Crystal	Symmetry	Case	Functional	Remark	Result
Rb2CdPb	Cmcm	Bi substituting for Pb, 1 in 8	GGA-PBEsol	-	calculated electronic gap between occupied and empty levels 0.000 eV
Bi₂SbSe₃	P3̄m1	neutral missing Sb atom, 36-atom supercell	PBEsol+D3(BJ)	-	calculated electronic gap between occupied and empty levels 0.000 eV
ZnS	Cm	substitutional Si on the S site (site 4 of 5), 1/20 substitution	DD-RSH-CAM	-	calculated electronic gap between occupied and empty levels 0.000 eV
Po2Bi2Se	R-3m	Cl substituting for Se, 1 in 7	r2SCAN+D3(BJ)	-	calculated electronic gap between occupied and empty levels 0.000 eV
SrTa₂O₆	Pnma	substitutional As on the O site (site 2 of 4), 1/24 substitution	evGW@r2SCAN	-	calculated electronic gap between occupied and empty levels 2.287 eV
In6Al2P5Sb3	Pm	Ru substituting for In (site 5 of 6), 1 in 12	r²SCAN	-	calculated electronic gap between occupied and empty levels 0.000 eV
Ta₂Nb₆AsP₇	Pm	neutral native Nb interstitial, 32-atom supercell	HSE	-	calculated electronic gap between occupied and empty levels 0.000 eV
MgZn₄S₃Te₂	Cm	-	DFT-LDA	-	calculated electronic gap between occupied and empty levels 0.093 eV
HAlSO₅	C2/c	substitutional Ge on the Al site, 1/4 substitution	DD-RSH-CAM	-	calculated electronic gap between occupied and empty levels 3.646 eV; total magnetization of the cell 1 μB; largest atomic spin magnetic moment 0.450 μB
W₂S₂SeTe	P3m1	substitutional As on the Te site (site 2 of 2), 1/6 substitution	GGA-PBEsol	-	calculated electronic gap between occupied and empty levels 0.000 eV
GaAl4P4Sb	Cm	-	PBEsol+D3	-	calculated electronic gap between occupied and empty levels 0.000 eV
ZrS₃	P2₁/m	substitutional Y on the Zr site, 1/8 substitution	DD-RSH-CAM	doubtful: the k-mesh, or the interpolation on it, may be too coarse	calculated electronic gap between occupied and empty levels 0.320 eV
CsAuCdTe2	C2/m	Bi substituting for Te, 1 in 12	r²SCAN	-	calculated electronic gap between occupied and empty levels 0.000 eV
alpha-MoO₃	-	substitutional vanadium on the Mo site, with 12.5% vanadium	HISS	-	calculated electronic gap between occupied and empty levels 0.663 eV
CdSnPSb	I212121	V substituting for Sn, 1 in 8	DFT-LDA	-	calculated electronic gap between occupied and empty levels 0.000 eV
Cs3ReO4	Imm2	As substituting for O (5-fold site), 6.25% As	HSE	-	calculated electronic gap between occupied and empty levels 1.349 eV; total magnetization of the cell 1 μB
InGa₅AsSb₅	P3m1	substitutional Se on the Sb site (site 1 of 5), 1/20 substitution	HSE	-	calculated electronic gap between occupied and empty levels 0.000 eV
Sr₂HgO₂Br₂	C2/m	neutral missing Sr atom, 28-atom supercell	DD-RSH-CAM	-	calculated electronic gap between occupied and empty levels 3.726 eV; total magnetization of the cell 2 μB; largest atomic spin magnetic moment 0.885 μB
CaCuAs	P6₃/mmc	substitutional Te on the As site, 1/8 substitution	r²SCAN	-	calculated electronic gap between occupied and empty levels 0.000 eV
In₅Al₂As₄Sb₃	Cm	-	HSE	-	calculated electronic gap between occupied and empty levels 0.054 eV
Ba₃SiO₅	I4/mcm	substitutional Co on the Si site, 1/4 substitution	PBE0	-	calculated electronic gap between occupied and empty levels 2.992 eV; total magnetization of the cell 5 μB; largest atomic spin magnetic moment 3.152 μB
ZrRu2Sn	P4/mmm	neutral Zr-on-Ru antisite, 32-atom cell	r2SCAN0	doubtful: the moment doesn't fit the electron count, so bands are partly filled on this k-mesh	calculated electronic gap between occupied and empty levels 0.000 eV; total magnetization of the cell 1 μB; largest atomic spin magnetic moment 0.581 μB
RbAuS₂O₈	P1̄	-	r2SCAN+D4	-	calculated electronic gap between occupied and empty levels 2.225 eV
In₂Ga₂PSb₃	P3m1	neutral In-on-Sb antisite defect (site 3 of 3), 32-atom supercell	HSE	-	calculated electronic gap between occupied and empty levels 0.000 eV